First-principles data

Ti4IrCo [P4/mmm], Hf substituting for Ti (next to 4 Co, 1 Ir and 9 Ti), 1 in 16
functional: DFT (PBEsol)
density of states N(E) averaged over approximately EF ± 0.4 eV: 0.782 states/eV per atom
total spin moment per cell: 0.000 μB
largest local spin magnetic moment μ_spin: 0.000 μB

La3Ni4Si2 [C2/m], (010) surface, 4.0 Å film
functional: hybrid DFT (HSE06)
remark: doubtful: it includes the strain energy of another functional's geometry
surface energy: 1.23 J/m^2

CaCu2SiSe3Te [Cm, no. 8]
functional: LC-ωPBE
calculated VBM–CBM gap: 6.92 eV

(110) TiMnRhGe surface [F-43m, no. 216], 6.3 Å film
functional: PBEsol+DMFT
calculated VBM–CBM gap: 0.00 eV

NiB4O7 [Cmcm, no. 63]
functional: DFT (PBEsol)
length of lattice vector a: 10.85 Å
length of lattice vector b: 6.313 Å
lattice constant c: 5.176 Å

(100) β-MoB surface [Cmcm, no. 63], 4.7 Å film
functional: DFT (r2SCAN)
mean NN distance: 2.022 Å
slab thickness d between the centres of the outermost atoms: 2.993 Å
minimum distance between any two atoms: 1.779 Å

TlCu2InCl6 [R-3, no. 148], germanium-on-indium substitution, 1 in 4
functional: DFT (r2SCAN)
substitution energy: 2.06 eV

Rb2PdSe2 [Immm, no. 71]
functional: hybrid DFT (HSE06)
calculated largest spacing between adjacent energy levels near the Fermi level: 1.812 eV
calculated energy gap between occupied and unoccupied states: 1.812 eV

MnCo [P-3m1]
functional: PET-OMat-S (machine-learned potential)
ΔEf: 0.02 eV atom⁻¹

YPd4P2 [P42/mnm], neutral Y interstitial, 28-atom cell, from the pure elements
functional: SevenNet-l3i5 (machine-learned potential)
remark: doubtful: the cell, or its vacuum, may be too small for this result
formation energy E_f: 2.86 eV

SrIrZn2 [R3m, no. 160], manganese-on-iridium substitution, 1 in 8
functional: DFT (PBEsol)
density of states N(E) averaged over approximately EF ± 0.4 eV: 0.515 states/eV per atom
spin polarization near the Fermi level: -10.07 %
total spin moment per cell: 3.501 μB
largest local spin magnetic moment μ_spin: 3.472 μB

Ga2Te5 [Cmc21, no. 36]
functional: HSE06+D3
atomic volume: 32.7 A^3/atom

CaRuCuSi2, thin (100)-oriented layer, about 8 Å thick, with La for the outermost Ca
functional: hybrid DFT (HSE06)
work function: 3.67 eV

tetrataenite (NiFe), tin-on-iron substitution, 1 in 16
functional: DFT (PBEsol)
length of lattice vector a: 2.492 Å
lattice constant c: 3.552 Å
mean dopant–neighbour distance over the 12 closest atoms: 2.575 Å
per-atom volume change ΔV/V0: 2.400 %

TiTaMo2 [P4/mmm, no. 123], hafnium-on-tantalum substitution, 1 in 8
functional: mBEEF
density of states N(E) averaged over approximately EF ± 0.4 eV: 1.230 states/eV per atom

ordered Ga0.5Al0.5As0.125Sb0.875 [Cm, no. 8], germanium-on-aluminum substitution (site 4 of 4), 1 in 12
functional: DFT (PBEsol)
calculated energy gap between occupied and unoccupied states: 0.000 eV

ScPdP [Pnma, no. 62]
functional: DFT (PBEsol)
shear modulus (VRH average): 81.57 GPa
VRH Young's modulus: 208.1 GPa
isotropic Poisson ratio (VRH): 0.276
isotropic aggregate VP: 6.321 km/s
speed of sound (shear waves, polycrystal): 3.518 km/s
θD^el: 469.7 K

ScHCl [R-3m, no. 166]
functional: rev-vdW-DF2
density of states N(E) averaged over approximately EF ± 0.4 eV: 0.257 states/eV per atom

YTa3N6 [P21/m], P substituting for N (site 1 of 6), 8.33% P
functional: DFT (r2SCAN)
length of lattice vector a: 8.934 Å
length of lattice vector b: 3.186 Å
lattice constant c: 8.879 Å
mean dopant–neighbour distance over the 5 closest atoms: 2.667 Å
per-atom volume change ΔV/V0: 5.425 %

BaAl4SeS6 [P1], middle pair
functional: hybrid DFT (HSE06)
calculated largest spacing between adjacent energy levels near the Fermi level: 4.010 eV
calculated energy gap between occupied and unoccupied states: 4.010 eV

Zr2CoPd3Ge3 [Amm2, no. 38]
functional: hybrid DFT (HSE06)
calculated VBM–CBM gap: 0.00 eV

LaOs2Ga2C [P4/mmm, no. 123]
functional: HSEsol+SOC
calculated VBM–CBM gap: 0.00 eV

NaH3Co2Mo2O10 [C2/m, no. 12], nitrogen-on-oxygen substitution (next to 1 Mo), 1 in 20
functional: hybrid DFT (HSE06)
length of lattice vector a: 9.360 Å
length of lattice vector b: 6.403 Å
lattice constant c: 7.661 Å
mean distance between the dopant and the closest atom: 1.797 Å
per-atom volume change ΔV/V0: 0.156 %

(11-20) TaAlN2 surface [P3m1, no. 156], 9.3 Å film
functional: PET-OMat-S (machine-learned potential)
surface energy: 1.45 J/m^2

Ru5Rh [C2/m, no. 12], neutral ruthenium-site vacancy (site 5 of 5), 36-atom cell, Rh-rich
functional: DFT (PBEsol)
formation energy E_f: 3.09 eV

Li6Ba4TaNbN8 [C2]
functional: DFT (r2SCAN)
atomic volume: 15.4 A^3/atom

FeNiB [Pmma], neutral B vacancy (next to 3 Fe and 6 Ni), 36-atom cell, from the pure elements
functional: MACE-MPA-0 (machine-learned potential)
formation energy E_f: 1.20 eV

(11-20) La5NS4 surface [R-3m, no. 166], 7.9 Å film
functional: hybrid DFT (HSE06)
density of states N(E) averaged over approximately EF ± 0.2 eV: 0.486 states/eV per atom

Hf4Co2SnSb [P-1, no. 2]
functional: PET-OMat-S (machine-learned potential)
shear modulus (VRH average): 45.97 GPa
VRH Young's modulus: 121.6 GPa
largest normal-mode wavenumber at the simulation cell's Brillouin-zone center: 240.5 cm-1
mixing energy relative to Hf2CoSn and Hf2CoSb in the P21/m structure: 2.815 meV/atom
isotropic Poisson ratio (VRH): 0.322
isotropic aggregate VP: 3.927 km/s

GdS2 [P21/c, no. 14]
functional: PET-OMat-S+D3(BJ) (machine-learned potential)
atomic volume: 19.9 A^3/atom

Pd5Ag [P4/mmm, no. 123]
functional: hybrid DFT (HSE06)
density of states N(E) averaged over approximately EF ± 0.2 eV: 1.003 states/eV per atom

LaMnGe [P4/nmm], neutral Mn-on-La antisite, 24-atom cell, from the pure elements
functional: PET-OMat-S (machine-learned potential)
formation energy E_f: 1.95 eV